We ran B2GP-PLYP-D3(BJ)//ωB97X-D3(BJ) on gaseous MnMe(CO)2 (name: dicarbonyl(methyl)manganese) (remark: not checked against measurements; spin-contaminated) and found that its first vertical ionization energy is 6.69 eV, its adiabatic ionization energy is 6.14 eV, its EA_vert is 0.58 eV, its adiabatic electron affinity (EA_a) is 1.16 eV and its anion VDE is 1.64 eV.
When the reaction Ti(CH3)2* + H* → Ti(CH3)* + CH4* on Si-terminated TiSi(210) (axes b < c < a) is calculated with harmonic transition-state theory on optB88-vdW//rev-vdW-DF2 (remark: the same calculation in rev-vdW-DF2 missed its lab check on barriers; the saddle is only one stage's, and another may be higher; DFT didn't follow the whole path), the 300 °C reverse rate constant per site at unit coverages, log10(k/s⁻¹) is 9.4.
When Sb on Si's site next to Sn on Si's site in diamond cubic Si (Fd-3m) (charge +1, atom: Si with 3 Si at 2.34 to 2.35 Å and 1 Sb at 2.54 Å, 2.5 Å from the defect) is calculated with r²SCAN ΔSCF (remark: such values missed their lab check; one k-point can split like atoms by about 0.3 eV; the frozen core may make Si's shifts 10 to 20% too large), the EB(Si 2p) − EB(Si 2p, perfect crystal) is 0.57 eV, the Si 2p initial-state CLS vs. defect-free bulk is 0.62 eV and the final-state contribution to the Si 2p core-level shift relative to the perfect crystal is -0.05 eV.
We ran CCSD(T)//ωB97X-D3(BJ) on dissociative electron ionisation of an isolated AlH molecule into Al⁺, neutral H and 2 outgoing electrons (remark: not checked against measurements) and found that its thermodynamic energy threshold E_thr at 0 K is 9.02 eV.
When gaseous SnCl3 (name: tin trichloride) is calculated with binary-encounter-Bethe (BEB) theory on Hartree-Fock orbitals with an ωB97M-V threshold, the peak electron-impact TICS is 12.5 Å².
When polar orthorhombic HfO₂ (space group 29) with a cation-site Ce fraction of 6.25% ((001) film at -1% biaxial strain, one quasi-random Hf30Ce2O64 cell, lowest unconstrained path found for polarization reversal in 32 formula units) is calculated with r²SCAN+rVV10, the transition-state volume per cation is 33.22 Å3 and the theoretical electronic band gap (at the transition state) is 2.5 eV.
When the dissociation of adsorbed Nb(CH₃NCH₂) into adsorbed Nb and adsorbed CH₃NCH₂ on the Si-terminated NbSi₂(10-12) surface is calculated with harmonic transition-state theory on optB88-vdW//rev-vdW-DF2 (remark: the same calculation in rev-vdW-DF2 missed its lab check on barriers; the surface itself rearranges), the base-10 logarithm of the forward reaction rate constant in s⁻¹ at 200 °C is -0.4, the base-10 logarithm of the forward reaction rate constant in s⁻¹ at 300 °C is 1.7, the base-10 logarithm of the forward reaction rate constant in s⁻¹ at 400 °C is 3.2 and the 300 °C reverse rate constant per site at unit coverages, log10(k/s⁻¹) is 5.6.
When one HCl molecule in fluorosilicate glass (SiOF) with 7 atomic percent fluorine (model composition Si₃₆F₈O₆₈) (at one cell's bottleneck, centred 2.53 Å from the nearest atom of the undisturbed glass, closest contact H to F 1.75 Å, at the transition state) is calculated with r²SCAN+rVV10 (remark: the glass is a bond-switching model), the highest harmonic frequency of the guest (host atoms fixed) is 2850 cm-1, the 2nd largest harmonic wavenumber of the guest species with the host immobilized is 410 cm-1, the harmonic vibrational frequency of the guest's 3rd highest mode with the glass atoms frozen is 290 cm-1, the rigid-host harmonic frequency ω of guest mode 4 (in descending order of frequency) is 200 cm-1 and the rigid-host harmonic frequency ω of guest mode 5 (in descending order of frequency) is 150 cm-1.